First-principles data

- aqueous reaction with reactants H2O2 and Si(GeH3)2(SiH3)(SiH2OH) and products H2O and Si(GeH3)2(SiH3)(OSiH2OH), undissociated molecules at 1 mol/L in pure water, no explicit solvent: PBE0-D3(BJ)/SMD//B3LYP-D4 (remark: checked against only a few measurements) Gibbs energy of reaction at 25 °C -474.4 kJ/mol
- the aqueous reaction CH3C(O)OOH + SiH(GeH3)(SiH3)2 → CH3COOH + SiH(SiH3)2(OGeH3), undissociated molecules at 1 mol/L in pure water, no explicit solvent: r2SCAN-D4/SMD//B3LYP-D4 (remark: checked against only a few measurements) Gibbs energy of reaction at 25 °C -386.9 kJ/mol
- aqueous reaction with reactants H2O2 and SiH2(OH)(SiH3) and products H2O and SiH2(OH)(OSiH3), undissociated molecules at 1 mol/L in pure water, no explicit solvent: r2SCAN-D4/SMD//B3LYP-D4 (remark: checked against only a few measurements) Gibbs energy of reaction at 25 °C -525.4 kJ/mol
- aqueous reaction with reactants HF and SiH(SiH3)3 and products SiHF(SiH3)2 and SiH4, undissociated molecules at 1 mol/L in pure water, no explicit solvent: ωB97M-V/C-PCM//B3LYP-D4 (remark: checked against only a few measurements) Gibbs energy of reaction at 25 °C -93.7 kJ/mol
- the aqueous reaction Si(OH)2(NH2)(OSiH3) + H3PO4 → Si(OH)2(NH2)(OP(O)(OH)2) + SiH3(OH), undissociated molecules at 1 mol/L in pure water, no explicit solvent: LC-ωPBE-D3(BJ)/SMD//B3LYP-D4 (remark: checked against only a few measurements) Gibbs energy of reaction at 25 °C -3.6 kJ/mol
- the aqueous reaction CH3C(O)OOH + SiH(NH2)3 → CH3COOH + Si(OH)(NH2)3, undissociated molecules at 1 mol/L in pure water, no explicit solvent: ωB97M-V/C-PCM//B3LYP-D4 (remark: checked against only a few measurements) Gibbs energy of reaction at 25 °C -444.7 kJ/mol
- aqueous reaction with reactants HCl and InCl2(PH2)(H2O) and products PH3 and InCl3(H2O), undissociated molecules at 1 mol/L in pure water, no explicit solvent: ωB97M-V/C-PCM//B3LYP-D4 (remark: checked against only a few measurements) Gibbs energy of reaction at 25 °C -46.0 kJ/mol
- aqueous reaction with reactants H2O and Si(OH)3(CH2CH2SiH3) and products SiH3(CH2CH3) and Si(OH)4, undissociated molecules at 1 mol/L in pure water, no explicit solvent: ωB97M-V/SMD//B3LYP-D4 (remark: checked against only a few measurements) Gibbs energy of reaction at 25 °C -108.4 kJ/mol, electronic energy of reaction -95.1 kJ/mol